Computed values

We ran HSE06 on Ni on W's site in free-standing monolayer 2H-WS2 and found that its most stable charge with Fermi level in mid gap is 0.00 e, its highest stable charge is 1 e and its lowest stable charge is -1 e.

When the reaction O-H* + Ru(EtCp)(NC4H4) → O-Ru(EtCp)* + pyrrole (Ru(EtCp)(NC4H4) = (ethylcyclopentadienyl)(pyrrolyl)ruthenium) on a-SiO<sub>2</sub> with a surface OH coverage of 4.1 per nm² (1.45 nm² supercell) is calculated with r2SCAN+rVV10 (remark: one patch of a glass that a learned potential made; the slab has a lower form), the H-N distance at the transition state (a bond that the reaction forms) is 1.05 Å, the Ru-O distance at the transition state (a bond that the reaction forms) is 2.64 Å, the O-H distance at the transition state (a bond that the reaction breaks) is 1.65 Å, the Ru-N distance at the transition state (a bond that the reaction breaks) is 2.71 Å, the Ru-C distance at the transition state (a bond that the reaction breaks, shortest of 4) is 2.17 Å and the Ru-C distance at the transition state (a bond that the reaction breaks, longest of 4) is 2.65 Å.

We ran rev-vdW-DF2 on Al(C<sub>2</sub>H<sub>5</sub>)Cl<sub>2</sub> adsorbed on the Al/Ni termination of NiAl(110) (remark: this method missed its lab check) and found that its adsorption energy (negative if bound) is -1.64 eV and its formation energy (against Al(s), CH4(g), HCl(g) and H2(g)) is -2.39 eV.

When a Ga atom (neighbours O at 1.84, 1.85, 1.86 and 1.95 Å; nearest metal Ga at 3.20 Å; 1.86 Å from the defect) at an O vacancy (charge +2; the missing O was bonded to 1 In and 2 Ga; nearest metals Ga at 1.9 Å, Ga at 2.0 Å, In at 2.4 Å, Ga at 3.3 Å and Ga at 3.5 Å) in amorphous InGaZnO4 of low density (4.75 g/cm³) is calculated with HSE06 ΔSCF on r2SCAN geometries (remark: not checked against measurements; a learned potential made the glass; without the cell's charged background, about 0.2 eV higher per unit of positive charge), the core-level Ga 2p binding-energy shift (relative to its element's mean in the defect-free film) is 0.54 eV.

When an ordered monolayer of the alcohol C12H26O (R-OH → RO* + ½ H2, R = dodecyl) on bare Mo(110) (4.09 molecules per nm², 2 per cell) is calculated with BEEF-vdW on rev-vdW-DF2 geometries (remark: this kind of calculation missed its lab check; such changes were mostly too negative), the change in work function on coating is -1.88 eV.

We ran rev-vdW-DF2 on HMe-amd adsorbed on Cu(111) (HMe-amd: N,N'-dimethylacetamidine) (remark: this method missed its lab check) and found that its adsorption energy (negative if bound) is -1.00 eV and its formation energy (against CH4(g), NH3(g) and H2(g)) is 3.55 eV.

We ran r2SCAN+rVV10 on the etch step (*N)2(*NH)SiF + HF(g) → (*N)(*NH)SiF2 + *NH (HF breaking the Si-N back bond (to *N)) on β-Si<sub>3</sub>N<sub>4</sub>(0001) surface with 6.0 NH<sub>2</sub> and 6.0 NH groups per nm² (1.50 nm² surface cell) and found that its length of the new Si-F bond in the product is 1.60 Å and its length of the new N-H bond in the product is 1.01 Å.

When the aqueous conversion of [La(C6H5O7)(H2O)6] (capped square antiprismatic, singlet, ligand bound by 3 carboxyl O, protonated at alcohol O) to [La(C6H5O7)(H2O)6] (capped square antiprismatic, singlet, ligand bound by 1 alcohol OH and 2 carboxyl O, protonated at coordinated alcohol O) (ligand, in any protonation state: citrate) is calculated with ωB97M-V/SMD//B3LYP-D4 with 12 explicit outer waters and a learned potential's vibrations (remark: not checked against measurements; unsure by about 10 kJ/mol), the standard Gibbs energy change at 25 °C is 4.0 kJ/mol.

We ran r2SCAN on Au substituting for Al in sapphire (alumina) (charge state +2) and found that its displacement of Au from the lattice site is 0.07 Å.

We ran RPBE on interstitial H solute at the symmetric tilt grain boundary of C11b MoSi<sub>2</sub> with boundary plane (112) and tilt axis [1-10] (0.82 nm² per solute atom) (remark: not checked against measurements) and found that its segregation energy from an interstitial site in bulk MoSi2 (negative if bound) (most stable site) is -0.90 eV.

We ran r2SCAN on PBEsol geometries on Cl interstitial at the 1/3⟨11-20⟩(0001) edge dislocation in Ru (ruthenium) [P6<sub>3</sub>/mmc, No. 194] (1/3⟨11-20⟩(0001) slip system, line direction ξ = ⟨1-100⟩, 1 defect per 9.3 Å of line length) (remark: this method missed its lab check in other metals) and found that its binding energy to the dislocation (positive if they attract) is 5.54 eV.

When B substituting for Mg neighboring B substituting for Mg in MgO (magnesium oxide) (minimum-energy configuration at every charge state) is calculated with r2SCAN (remark: not checked against measurements), the lowest principal value of the elastic dipole (positive if it expands the crystal) (charge 0) is -8.2 eV, the middle principal value of the elastic dipole (positive if it expands the crystal) (charge 0) is -3.1 eV and the highest principal value of the elastic dipole (positive if it expands the crystal) (charge 0) is 20.2 eV.

When the addition reaction WO<sub>2</sub>Cl<sub>2</sub> + NH<sub>3</sub> → WO(NH<sub>2</sub>)(OH)Cl<sub>2</sub> in the gas phase is calculated with transition-state theory with Eckart tunneling on ωB97M-V//ωB97X-D3(BJ) (remark: not checked against measurements; may be far slower at low pressure), the log10 of the reaction probability per collision (100 °C, high-pressure limit) is -14.0, the log10 of the reaction probability per collision (200 °C, high-pressure limit) is -12.1, the log10 of the reaction probability per collision (300 °C, high-pressure limit) is -10.8 and the log10 of the reaction probability per collision (400 °C, high-pressure limit) is -9.8.

When Ta(NtBu)(NEt2)3 adsorbed on bare Si(100), with buckled dimers (p(2×2)) (adsorbed without dissociation, 0.42/nm²) is calculated with r2SCAN+rVV10 (remark: at best metastable, as a reacted form is lower in r2SCAN+rVV10), the deformation energy of the surface is 0.92 eV, the deformation energy of the adsorbate is 3.16 eV, the interaction energy of the deformed adsorbate and surface is -7.51 eV and the nonlocal dispersion term of the adsorption energy is -1.18 eV.

When a surface O atom (bonded to H and 2 Hf; 0.3 Å below the adsorbate-free surface's top heavy atom) beside the adsorbed product of the step O-H* + RuCp2 → O-Ru(C5H5)* + CpH on hydroxylated monoclinic HfO2(-111), with 2.3 terminal OH and 2.3 bridging OH per nm² (coverage 0.76 per nm²) is calculated with r2SCAN ΔSCF on r2SCAN+rVV10 geometries (remark: its lab check passed, but had no case like this; the product may have lower forms), the core-level O 1s binding energy (from the vacuum level of the adsorbate-free surface, calibrated to one measured line) is 536.32 eV, the core-level O 1s binding-energy shift (relative to the substrate's own line) is 1.11 eV, the initial-state part of the O 1s shift (relative to the substrate's own line) is 0.16 eV and the final-state (screening) part of the O 1s shift (relative to the substrate's own line) is 0.95 eV.

We ran HSE06 + Boltzmann transport with a constant mean free path on Ru<sub>2</sub>SrP<sub>2</sub> [I4/mmm, No. 139] (crystal structure from r2SCAN) (remark: not checked against measurements) and found that its transverse orbital magnetoresistance Δρ/ρ (averaged over three axes, with field times mean free path at 100 T nm) is 0.38 %, its transverse orbital magnetoresistance Δρ/ρ (averaged over three axes, with field times mean free path at 1000 T nm) is 13 %, its longitudinal orbital magnetoresistance Δρ/ρ (averaged over three axes, with field times mean free path at 100 T nm) is 0.054 % and its longitudinal orbital magnetoresistance Δρ/ρ (averaged over three axes, with field times mean free path at 1000 T nm) is 1.6 %.

We ran r2SCAN+rVV10 on atomic neon (one atom) on a freestanding monolayer h-BN nanosheet with a single B-site vacancy (at the penetration transition state) and found that its harmonic wavenumber of the guest with the sheet held still (highest mode) is 418 cm-1, its harmonic wavenumber of the guest with the sheet held still (2nd highest mode) is 383 cm-1 and its imaginary wavenumber along the path with the sheet held still is 165 cm-1.

We ran harmonic transition-state theory on optB88-vdW//rev-vdW-DF2 on the reaction CH3OH* + F* → CH3O* + HF* on Rh(111) (remark: the same calculation in rev-vdW-DF2 missed its lab check on barriers; a lower minimum lies just before the saddle) and found that its log10 of the forward rate constant in s⁻¹ (200 °C, per site at unit coverages) is 12.4, its log10 of the forward rate constant in s⁻¹ (300 °C, per site at unit coverages) is 12.6 and its log10 of the forward rate constant in s⁻¹ (400 °C, per site at unit coverages) is 12.7.

When gaseous GeClBr⁺ (doublet, cation of: bromochlorogermylene) is calculated with ωB97X-D3(BJ), the Hirshfeld charge on the Ge atom is 0.70 e, the Hirshfeld charge on the Cl atom is 0.10 e, the Hirshfeld charge on the Br atom is 0.20 e, the Hirshfeld spin population on the Ge atom is 0.53, the Hirshfeld spin population on the Cl atom is 0.19 and the Hirshfeld spin population on the Br atom is 0.27.

When NbBr<sub>4</sub>* → NbBr<sub>3</sub>* + Br* on the Si-terminated NbSi<sub>2</sub>(10-12) surface is calculated with harmonic transition-state theory on rev-vdW-DF2 (remark: this method missed its lab check on barriers), the log10 of the forward rate constant in s⁻¹ (200 °C) is 11.1, the log10 of the forward rate constant in s⁻¹ (300 °C) is 11.3 and the log10 of the forward rate constant in s⁻¹ (400 °C) is 11.5.

We ran r2SCAN-D4//ωB97X-D3(BJ) on O atom elimination from MoO<sub>2</sub>Cl(NH<sub>2</sub>) upon gas-phase electron capture to leave the MoOCl(NH<sub>2</sub>)⁻ anion (remark: not checked against measurements) and found that its thermochemical threshold energy at 0 K is 5.42 eV.